DFT results

We ran GGA-PBEsol on Co4PtNi in Pmm2, No. 25 and found that its longitudinal speed of sound in a polycrystal is 5.705 km/s, its transverse speed of sound in a polycrystal is 3.038 km/s and its elastic Debye temperature is 450.2 K.

When B1 yttrium antimonide is calculated with r²SCAN, the longitudinal speed of sound in a polycrystal is 4.488 km/s, the transverse speed of sound in a polycrystal is 2.631 km/s and the elastic Debye temperature is 279.8 K.

When Fe2GeO5 in Cmcm is calculated with GGA-PBEsol, the longitudinal speed of sound in a polycrystal is 6.559 km/s, the transverse speed of sound in a polycrystal is 3.571 km/s and the elastic Debye temperature is 536.4 K.

We ran GGA-PBEsol on Mn3ReO6 in P2_1/c, No. 14 (remark: not the ground state; doubtful) and found that its longitudinal speed of sound in a polycrystal is 5.826 km/s, its transverse speed of sound in a polycrystal is 2.722 km/s and its elastic Debye temperature is 425.4 K.